r²SCAN, static, by perturbation theory gives c-BP a static Kurtz–Perry effective NLO coefficient dKP of 8.71 pm/V and a maximum co-polarised NLO coefficient d in the static limit of 11.90 pm/V.
r²SCAN, static, by perturbation theory predicts that Li2Ge2NbB3O12 (I-4) has a static Kurtz–Perry effective NLO coefficient dKP of 2.64 pm/V and a maximum co-polarised NLO coefficient d in the static limit of 3.61 pm/V.